DFT results

r²SCAN predicts that FrRu₂O₈ (francium ruthenium oxide) (R3̄m) has a ratio of absorption cross-section to particle volume for a small sphere suspended in water at wavelengths of 400 to 700 nm of 0.56 μm²/μm³ and a ratio of absorption cross-section to particle volume for a small sphere suspended in water at wavelengths of 700 to 1350 nm of 0.07 μm²/μm³. r²SCAN predicts that the Ba-Mg-Pt compound Ba₂Mg₃Pt₂ (C2/m) has a ratio of absorption cross-section to particle volume for a small sphere suspended in water at wavelengths of 400 to 700 nm of 25 μm²/μm³ and a ratio of absorption cross-section to particle volume for a small sphere suspended in water at wavelengths of 700 to 1350 nm of 6.3 μm²/μm³. r²SCAN gives Ca2NiPt3As4 (P-4m2) a ratio of absorption cross-section to particle volume for a small sphere suspended in water at wavelengths of 400 to 700 nm of 24 μm²/μm³ and a ratio of absorption cross-section to particle volume for a small sphere suspended in water at wavelengths of 700 to 1350 nm of 5.9 μm²/μm³. r²SCAN predicts that the La-Ir-Zn compound La₂IrZn₇ (P4̄m2) has a ratio of absorption cross-section to particle volume for a small sphere suspended in water at wavelengths of 400 to 700 nm of 22 μm²/μm³ and a ratio of absorption cross-section to particle volume for a small sphere suspended in water at wavelengths of 700 to 1350 nm of 4.2 μm²/μm³. r²SCAN predicts that ordered In₀.₈₇₅Ga₀.₁₂₅ (Fm3̄m) has a ratio of absorption cross-section to particle volume for a small sphere suspended in water at wavelengths of 400 to 700 nm of 3.5 μm²/μm³ and a ratio of absorption cross-section to particle volume for a small sphere suspended in water at wavelengths of 700 to 1350 nm of 1.2 μm²/μm³. r²SCAN predicts that Ba2AgAuZn (P21/m) has a ratio of absorption cross-section to particle volume for a small sphere suspended in water at wavelengths of 400 to 700 nm of 36 μm²/μm³ and a ratio of absorption cross-section to particle volume for a small sphere suspended in water at wavelengths of 700 to 1350 nm of 6.3 μm²/μm³. r²SCAN predicts that the Sr-In-Al compound Sr₈In₂Al (Immm) has a ratio of absorption cross-section to particle volume for a small sphere suspended in water at wavelengths of 400 to 700 nm of 29 μm²/μm³ and a ratio of absorption cross-section to particle volume for a small sphere suspended in water at wavelengths of 700 to 1350 nm of 6.0 μm²/μm³. r²SCAN gives YMgGa4 (P-6m2) a ratio of absorption cross-section to particle volume for a small sphere suspended in water at wavelengths of 400 to 700 nm of 9.9 μm²/μm³ and a ratio of absorption cross-section to particle volume for a small sphere suspended in water at wavelengths of 700 to 1350 nm of 2.9 μm²/μm³.